O₈Sr₂V₃ [No. 12] | r2SCAN meta-GGA | total magnetic moment per atom 0.23 μB per atom